Compound; Case; Functional; Remark; Harmonic wavenumber [cm-1]
(101)-oriented alpha-cristobalite SiO2 with 4.9 Q3 Si-OH surface sites per nm²; band of the O-H stretch of OH bonded to Hf and Si (one mode per cell) at the reacting site after the step O-HfCl3* + O → O-HfOCl2* + Cl (earlier: HfCl4 binds at O-H and loses Cl as HCl), lateral cell size 1.6 nm²; rev-vdW-DF2; "such values missed their lab check in r2SCAN+rVV10; the product may have lower forms"; 3570